r2SCAN+rVV10 gives a trigonal Ta₂N(0001)/trigonal NiTe₂(0001) stack a work of separation (WoS) of 2.62 J/m2, a shortest interfacial contact distance of 2.69 Å and a work function of Ta₂N minus that of NiTe₂ of 0.48 eV.
r2SCAN+rVV10 gives Pca21 CoAsS(010) on I-4 Cu2ZnSnS4(100) a work of separation (WoS) of 0.89 J/m2, a shortest interfacial contact distance of 2.21 Å and an interface dipole of 0.29 eV.
r2SCAN+rVV10 gives a tetragonal Ta₅Ge₃(110)/orthorhombic NiGe(001) stack a work of separation (WoS) of 3.38 J/m2, a shortest interfacial contact distance of 2.37 Å and a work function of Ta₅Ge₃ minus that of NiGe of -0.50 eV.
r2SCAN+rVV10 predicts that a triclinic CaGe₂O₅(010)/rhombohedral CaPtF₆(12-32) stack has a work of separation (WoS) of 0.98 J/m2, a shortest interfacial contact distance of 2.19 Å and an interface dipole of 0.41 eV.
r2SCAN+rVV10 predicts that an orthorhombic TiSi(210)/rhombohedral B(01-12) stack (remark: this method failed a lab check: work of separation) has a work of separation (WoS) of 3.27 J/m2.
r2SCAN+rVV10 gives an orthorhombic Mo₂C(010)/cubic LiAlSi(110) stack (remark: this method failed a lab check: work of separation) a work of separation (WoS) of 3.24 J/m2.
r2SCAN+rVV10 predicts that P213 RhSi(100) on Fm-3m YP(100) has a work of separation (WoS) of 1.70 J/m2, a shortest interfacial contact distance of 2.44 Å and a work function of RhSi minus that of YP of 0.60 eV.
r2SCAN+rVV10 predicts that Pm-3m Cu3Au(100) on Pm-3m NbO(100) has a work of separation (WoS) of 3.29 J/m2, a shortest interfacial contact distance of 2.29 Å and a work function of Cu₃Au minus that of NbO of 1.12 eV.
r2SCAN+rVV10 gives a cubic Sr₃SnO(111)/trigonal CaMg₂Sb₂(0001) stack (remark: this method failed a lab check: work of separation) a work of separation (WoS) of 1.11 J/m2.
r2SCAN+rVV10 predicts that an orthorhombic GdScO₃(110)/tetragonal BaCu₂O₂(100) stack has a work of separation (WoS) of 1.50 J/m2, a shortest interfacial contact distance of 1.87 Å and an interface dipole of -0.15 eV.
r2SCAN+rVV10 predicts that a cubic ScAl₃(110)/cubic GaAs(110) stack (remark: this method failed a lab check: work of separation) has a work of separation (WoS) of 1.82 J/m2.
r2SCAN+rVV10 gives a tetragonal ZnSnAs₂(110)/tetragonal AlInAs₂(112) [zincblende (110)] stack, coincidence cell 2 an interfacial separation energy per unit area of 1.60 J/m2, a shortest interfacial contact distance of 2.44 Å and an interface dipole of 0.06 eV.
r2SCAN+rVV10 gives NiGe(111) covered by CuAu(101) an interfacial cleavage energy of 2.36 J/m2, a min(W_sep, 2γ_metal) of 2.36 J/m2 and an interface spacing of 1.90 Å.
r2SCAN+rVV10 predicts that BL AcTe₃ (remark: this method failed a lab check: work of separation) has a reversible work of separation per unit interface area of 0.339 J/m2.
r2SCAN+rVV10 predicts that a rhombohedral YOF(0001)/trigonal La₂O₃(0001) stack has a work of separation (WoS) of 1.55 J/m2, a shortest interfacial contact distance of 2.38 Å and an interface dipole of 1.32 eV.
r2SCAN+rVV10 predicts that LiCl(001) covered by Ni(111) (remark: this method failed a lab check: a work of adhesion's change between two substrates) has an interfacial cleavage energy of 0.46 J/m2, a min(W_sep, 2γ_metal) of 0.46 J/m2 and an angle of contact of 144 deg.
r2SCAN+rVV10 gives I-42d CuGaTe2(110) on I-42d CdSnAs2(110) an interfacial separation energy per unit area of 1.19 J/m2, a shortest interfacial contact distance of 2.35 Å and an interface dipole of -0.01 eV.
r2SCAN+rVV10 predicts that a hexagonal Y₅Ge₃(0001)/InSe(0001) [P6₃/mmc] stack (remark: this method failed a lab check: work of separation) has a work of separation (WoS) of 2.29 J/m2.
r2SCAN+rVV10 predicts that an orthorhombic CuSe₂(010)/monoclinic La₂SiO₅(10-1) stack (remark: this method failed a lab check: work of separation) has a work of separation (WoS) of 0.46 J/m2.
r2SCAN+rVV10 gives a hexagonal NiAs(10-10)/orthorhombic BaSiO₃(001) stack (remark: this method failed a lab check: work of separation) a work of separation (WoS) of 0.42 J/m2.
r2SCAN+rVV10 predicts that P6/mmm YSi2(10-10) on Pnnm In4Se3(010) (remark: this method failed a lab check: work of separation) has a work of separation (WoS) of 0.51 J/m2.
r2SCAN+rVV10 predicts that a cubic CoSi(110)/hexagonal Ti₃Al(10-10) stack has a work of separation (WoS) of 3.98 J/m2, a shortest interfacial contact distance of 2.36 Å and a work function of CoSi minus that of Ti₃Al of 1.52 eV.
r2SCAN+rVV10 predicts that Pnnm CrB4(100) on F-43m NbRuSb(110) (remark: this method failed a lab check: work of separation) has a work of separation (WoS) of 3.79 J/m2.
r2SCAN+rVV10 gives Fd-3m MgAl2O4(111) on C2/c Ta2O5(100) a work of separation (WoS) of 2.62 J/m2, a shortest interfacial contact distance of 1.96 Å and an interface dipole of -3.66 eV.